DFT results

compound, space group, case, theory, remark, result
B4PAsSb2, Amm2, -, DFT-PBEsol, -, volume 15.0 A^3/atom
indium gallium aluminum phosphide (InGa3Al2P6), P3m1, -, DFT-HSE06, -, theoretical minimum direct band gap 1.843 eV
intermetallic NbPt3, Pm-3m, -0.5% biaxial strain parallel to (001), r²SCAN+SOC, -, theoretical band gap 0.00 eV
Cs2GaF5, P4/mmm, -, DFT-HSE06, without LO-TO splitting, maximum zone-center phonon frequency (no LO-TO splitting) 507 cm-1
CdSiAsP, I212121, cell parameters taken from ZnSiAsP, optB86b-vdW, -, theoretical minimum direct band gap 1.366 eV
AlSiCN, P3m1, under 2 GPa pressure, DFT-r2SCAN, -, volume change -0.900 %
magnesium cadmium telluride (MgCdTe2), P-4m2, -, B3PW91, -, theoretical band gap 2.61 eV
cadmium mercury zinc selenide (Cd3HgZn3Se7), R3m, -, DFT-HSE06, -, theoretical minimum direct band gap 1.062 eV
beryllium copper scandium telluride (Be2CuScTe4), I-42m, -, DFT-r2SCAN, -, "density ρ 5.003 g/cm^3; average nearest-neighbor distance 2.536 angstrom; lattice parameter a 5.823 angstrom; lattice parameter c 12.47 angstrom; ⟨d_NN⟩ (Sc site, 4-fold coordination) 2.777 angstrom"
La2NiInC, P4/mmm, -, PET-OMat-S (machine-learned potential), -, K_0 76 GPa
titanium rhodium silicide (Ti2RhSi2), P4/mbm, -, OFR2, doubtful: it includes the strain energy of another functional's geometry, E_form -0.88 eV atom⁻¹
intermetallic ZrAgAu, I4mm, cell parameters taken from TiAgAu, WC, -, theoretical band gap 0.00 eV
TaV3P2, I4mm, -, DFT-PBEsol, -, softest optical mode frequency at q = 0 (negative if unstable) 127.2 cm-1
Cs2CdS2, Ibam, +0.8% biaxial strain in the (010) plane, DFT-r2SCAN, -, static dielectric constant κ 9.0
LiLuNiSn, F-43m, "+2% biaxial strain in the (001) plane, other dimensions held", DFT-HSE06, -, softest optical mode frequency at q = 0 (negative if unstable) 133.7 cm-1
TiSi2C3, P63mc, +2% strain applied along the [0001] axis, DFT-r2SCAN, -, theoretical band gap 1.21 eV